Simulation summary

Formula; Space group; Functional; Result; observed
Sc2MgTe4; #164; r²SCAN+rVV10; "density 5.13 g/cm³; cohesive energy 4.18 eV/atom"; -
Cs3ReO5; Cmcm; DFT-r2SCAN; "density 5.66 g/cm³; energy above competing phases -118 meV/atom; cohesive energy 4.62 eV/atom"; -
Hg2Ni; #139; DFT-r2SCAN; "density 14.34 g/cm³; cohesive energy 1.61 eV/atom; states at Fermi level 0.507 per eV per atom"; -
Ti6Cs2O6N3; #147; DFT-r2SCAN; "density 3.34 g/cm³; energy above competing phases 29 meV/atom; cohesive energy 6.10 eV/atom; states at Fermi level 0.40 per eV per atom"; -
orthorhombic PtSi; -; r²SCAN+rVV10; "density 12.39 g/cm³; energy above competing phases -38 meV/atom; cohesive energy 6.15 eV/atom; states at Fermi level 0.22 per eV per atom"; density 12.4 g/cm³ (orthorhombic, 298 K)
CaNaSb; #189; r²SCAN+rVV10; "density 3.59 g/cm³; energy above competing phases -32 meV/atom; cohesive energy 3.01 eV/atom"; -
SnAlBiO6; #102; r²SCAN+rVV10; "density 7.30 g/cm³; energy above competing phases 41 meV/atom; cohesive energy 4.93 eV/atom"; -
Nb4Sr3O12F2; #15; DFT-r2SCAN; "density 4.95 g/cm³; cohesive energy 6.46 eV/atom"; -
AcKONH; #160; DFT-r2SCAN; "density 5.66 g/cm³; cohesive energy 4.40 eV/atom"; -
SnAg10Pt5; #166; DFT-r2SCAN; "density 13.51 g/cm³; energy above competing phases 47 meV/atom; cohesive energy 3.83 eV/atom; states at Fermi level 0.28 per eV per atom"; -
RuTeS; #29; r²SCAN+rVV10; "density 7.86 g/cm³; cohesive energy 4.59 eV/atom"; -
Nb3Al4O14; #143; DFT-r2SCAN; "density 4.72 g/cm³; energy above competing phases 80 meV/atom; cohesive energy 6.46 eV/atom"; -